Computed values

Within r²SCAN, an O atom (bonded to 1 In, 1 Ga and 1 Zn; 3.28 Å from the defect) at an O vacancy holding one H (charge -1; as H on metal; the missing O was bonded to 1 In, 1 Ga and 2 Zn; nearest metals Zn at 1.6 Å, Zn at 1.9 Å, Ga at 2.2 Å, In at 2.6 Å and Ga at 3.0 Å) in amorphous phase of InGaZnO4 (3 K/ps quench) (remark: such values missed their lab check; a learned potential made the glass; metals trap two of the electrons, and in HSE06 such forms are almost never as stable as charge +1) is found to have a C_Q (e²qQ/h) of ¹⁷O of 3.50 MHz and an asymmetry parameter η of the electric field gradient tensor of 0.00. An O atom (bonded to 1 In, 1 Ga and 1 Zn; 3.81 Å from the defect) at interstitial H (charge -1; as H on metal; nearest metals Zn at 1.7 Å, In at 2.0 Å, Ga at 2.9 Å, Zn at 2.9 Å and Zn at 3.2 Å) in amorphous oxide with a metal composition of In:Ga:Zn = 3:1:2 was studied in LAK on r²SCAN geometries (remark: such values missed their lab check; a learned potential made the glass; usually not the lowest form at this charge), where its C_Q (e²qQ/h) of ¹⁷O equals 4.19 MHz. Within LAK on r²SCAN geometries, an O atom (bonded to 3 Ga; 3.03 Å from the defect) at interstitial H (charge +1; as a hydroxyl; nearest metals Ga at 2.4 Å, Ga at 2.5 Å, Ga at 2.5 Å, Ga at 2.7 Å and Ga at 2.8 Å) in amorphous Ga2O3 (remark: such values missed their lab check; a learned potential made the glass) is found to have a C_Q (e²qQ/h) of ¹⁷O of 5.33 MHz. Within HSE06 on r²SCAN geometries, an O atom (bonded to 2 In, 1 Ga and 1 Zn; 3.71 Å from the defect) at interstitial H (charge +1; as a hydroxyl; nearest metals Ga at 2.5 Å, In at 2.7 Å, In at 3.0 Å, In at 3.3 Å and Zn at 3.5 Å) in amorphous oxide with a metal composition of In:Ga:Zn = 2:1:1 (remark: such values missed their lab check; a learned potential made the glass) is found to have a C_Q (e²qQ/h) of ¹⁷O of -1.86 MHz. Within r²SCAN, an O atom (bonded to 1 Ga and 3 Zn; to 1 Ga and 2 Zn without the defect; 2.68 Å from the defect) at an O vacancy holding one H (charge -1; as H on metal; the missing O was bonded to 2 Ga and 1 Zn; nearest metals Ga at 1.9 Å, Zn at 1.9 Å, Ga at 2.4 Å, Zn at 3.2 Å and Ga at 3.3 Å) in amorphous Ga-Zn oxide (Ga:Zn = 1:1) (remark: such values missed their lab check; a learned potential made the glass; metals trap two of the electrons, and in HSE06 such forms are almost never as stable as charge +1) is found to have a C_Q (e²qQ/h) of ¹⁷O of 2.46 MHz and an asymmetry parameter η of the electric field gradient tensor of 0.85. Within r²SCAN, an O atom (bonded to 2 In and 2 Zn; 3.47 Å from the defect) at interstitial H (charge -1; as H on metal; nearest metals Zn at 1.7 Å, Zn at 1.8 Å, In at 2.6 Å, In at 2.9 Å and Ga at 3.0 Å) in amorphous oxide with a metal composition of In:Ga:Zn = 5:1:6 (remark: such values missed their lab check; a learned potential made the glass; usually not the lowest form at this charge) is found to have a C_Q (e²qQ/h) of ¹⁷O of -1.35 MHz and an asymmetry parameter η of the electric field gradient tensor of 0.64. Within HSE06 on r²SCAN geometries, an O atom (bonded to 1 In and 2 Ga at 1.84 to 2.13 Å) in amorphous In-Ga-Zn oxide (In:Ga:Zn = 4:2:3) (defect-free, quenched sample 6) (remark: such values missed their lab check; a learned potential made the glass) is found to have a C_Q (e²qQ/h) of ¹⁷O of 6.09 MHz. An O atom (bonded to 3 In; 3.79 Å from the defect) at an O vacancy (charge 0; the missing O was bonded to 3 In; nearest metals In at 1.7 Å, In at 2.0 Å, In at 2.6 Å, In at 3.8 Å and In at 3.8 Å) in amorphous In2O3 was studied in HSE06 on r²SCAN geometries (remark: such values missed their lab check; a learned potential made the glass; it may ionize in a larger cell), where its C_Q (e²qQ/h) of ¹⁷O equals 3.92 MHz.